Computed values

Compound & Space group & Theory & Remark & Elastic Debye temperature [K] \\
\hline
In2GaAsSb2 & Imm2 & PET-MAD-S 1.6 (machine-learned potential) & - & 223.1 \\
MgPbSSe & #187 & DFT-LDA & - & 248.8 \\
CsRbLi$_4$BiSb & #25 & SevenNet-l3i5+D3(BJ) (machine-learned potential) & doubtful: it relaxed to a cell whose proportions differ from the given one's by over 8% & 158.4 \\
InAl & Cmcm & DFT (PBEsol) & - & 178.2 \\
Br2 Ca3 I1 Sb1 & No. 123 & HSE06 hybrid DFT & - & 235.3 \\
Ba$_2$SrSiCl$_2$ & #71 & optB88-vdW & - & 196.4 \\
In4AsP3 & Cm & SevenNet-0 (machine-learned potential) & - & 255.4 \\
Mg$_6$CdO$_7$ & #139 & DFT (PBEsol) & - & 729.9 \\